Simulation summary

At the HSE06 hybrid DFT level, Ga₃TeS₂ (space group Cmcm, orthorhombic) shows a calculated band gap of 2.67 eV.
According to r2SCAN meta-GGA, the (1 0 2) face of SnGaLuBa₂O₃ (space group P4/nmm, tetragonal) has a surface energy of 0.69 J/m2.
According to r2SCAN meta-GGA, NiMgGeO₄ (space group Imma, orthorhombic) has a formation energy of -2.04 eV/atom.
According to r2SCAN meta-GGA, Pa₂Cr₂O₁₁ (space group R-3m, rhombohedral) has a net magnetic moment of 0.00 μB/atom.
According to r2SCANh, InCd₇P₁₆ (space group P1, triclinic) has a formation energy of -0.18 eV/atom.
At the r2SCAN meta-GGA level, W₄Ti₂ScC₇ (space group R-3m, rhombohedral) shows a shear modulus of 218 GPa and a Young's modulus of 533 GPa.
At the r2SCAN meta-GGA level, the (1 0 0) face of Zn₃Li₄S₅ (space group P-4m2, tetragonal) shows a surface energy of 0.56 J/m2.
At the r2SCAN0 level, Sr₁₆AuZr₇O₃₂ (space group P1, triclinic) shows a calculated band gap of 3.49 eV.
At the r2SCAN meta-GGA level, the (0 2 1) face of AuMg₇Ca₂₄O₃₂ (space group C2/m, monoclinic) shows a surface energy of 1.39 J/m2.
At the r2SCAN meta-GGA level, the (1 0 0) face of Cu₅Zr (space group F-43m, cubic) shows a work function of 4.62 eV.
At the r2SCAN meta-GGA level, Cu₃NaO₄ (space group Pm-3n, cubic) (remark: the magnetic order is undecided) shows a largest atomic moment of 0.27 μB, a magnetisation of 0.00 T, a size of the spin polarisation at Fermi level of 0.00 % and a lead of parallel spins over the best other order of -3 meV per magnetic atom.
At the BEEF-vdW level, CeSr₂₃PoTe₇O₄₈ (space group P-1, triclinic) (compare: mixture) shows a formation energy in BEEF-vdW of -2.387 eV per atom, a spread of the formation energy over BEEF-vdW's ensemble of 0.259 eV per atom, a spread of the energy above the mixture of its competing phases of 5 meV per atom and a share of the ensemble in which it lies below the mixture of its competing phases of 1 %.
At the r2SCAN+rVV10 level, Hf₃TlTe₂ (space group P4/mmm, tetragonal) shows a density of 10.99 g/cm³, an energy above competing phases of 59 meV/atom, a cohesive energy of 5.10 eV/atom and a states at Fermi level of 0.74 per eV per atom.
At the r2SCAN meta-GGA level, Nb₄SmS₈ (space group P6₃/mmc, hexagonal) (remark: 4f moments left out; the magnetic order is undecided) shows a net magnetic moment of 0.04 μB/atom.
At the r2SCAN, against HSE06's band edges level, a Co interstitial defect (Coᵢ) in w-AlN shows a defect's donor level, below the conduction-band bottom of 1.44 eV, a defect's acceptor level, above the valence-band top of 4.66 eV and a defect's deepest level, from the nearer band edge of 1.44 eV.
At the HSE06 hybrid DFT level, WMg₃O₆ (space group R-3, rhombohedral) shows a calculated least direct gap of 4.91 eV and a calculated band gap with spin-orbit coupling of 4.74 eV.
At the HSE06 hybrid DFT level, CaMg2Al6O12 (space group P-6) shows a static dielectric constant of 13.2.
According to r2SCAN meta-GGA, AlBe₂MgCuO₅ (space group R3m, rhombohedral) has a density of 4.06 g/cm³, an energy above competing phases of 110 meV/atom and a cohesive energy of 5.69 eV/atom.
At the r2SCAN meta-GGA level, the (11-20) face of Re₅WZr₃ (space group R-3, rhombohedral) shows a work function of 3.87 eV.
According to r2SCAN meta-GGA, the (10-1) surface of Li2Nb4O11 (space group C2/c) (remark: perhaps lowered by a distortion) has a surface energy of 0.91 J/m2.
At the r2SCAN meta-GGA level, Hf₂GeC (space group P6₃/mmc, hexagonal) shows a bulk modulus of 165 GPa.
At the DFT (PBEsol) level, the (10-17) face of Ti₆AlO₃ (space group P6₃/mmc, hexagonal) shows a surface energy of 2.09 J/m2.
According to r2SCAN+rVV10, WTe₂ (space group Pnma, orthorhombic) has a volume of 26.4 Å³/atom.
According to r2SCAN+rVV10, TlPrTe2 (space group R-3m) has a formation energy of -1.26 eV/atom.
At the HSE06 hybrid DFT level, HgCaSe₂ (space group Pnnm, orthorhombic) shows a calculated least direct gap of 2.85 eV and a calculated band gap with spin-orbit coupling of 2.71 eV.
At the r2SCAN meta-GGA level, Al₁₅Ni₈SiO₃₂ (space group Cmm2, orthorhombic) (remark: the magnetic order is undecided) shows a largest atomic moment of 1.63 μB, a magnetisation of 0.16 T, a size of the spin polarisation at Fermi level of 97 % and a lead of parallel spins over the best other order of -5 meV per magnetic atom.
At the r2SCAN+U level, the (10-11) face of MnCdBa₂O₄ (space group P3₁21, trigonal) (another cut) shows a surface energy of 0.77 J/m2.
According to r2SCANh, Os₃As₂S₄ (space group P2₁/c, monoclinic) has a calculated least direct gap of 1.06 eV, a calculated band gap with spin-orbit coupling of 0.73 eV, a density of 9.72 g/cm³ and an energy above competing phases of 91 meV/atom.
At the r2SCAN+rVV10 level, the (0 0 1) face of In₆AgRh₅ (space group Pmmm, orthorhombic) shows a surface energy of 1.05 J/m2.
At the r2SCAN+U+rVV10 level, CrCuO₄ (space group P-1, triclinic) shows a formation energy of -1.33 eV/atom.
According to HSE06 (on a learned potential's structures, which DFT didn't relax again where its forces were small, with any size correction from that potential's own relaxations, and in HSE06's lattice), HgRbF₃ (space group P6₃cm, hexagonal) (remark: here with no correction for the supercell's size) has a migration barrier for F by vacancies in all three directions, by HSE06 of 1.13 eV.
According to r2SCAN+U, V₂Mg₁₅O₁₈ (space group C2/m, monoclinic) has a formation energy of -2.95 eV/atom.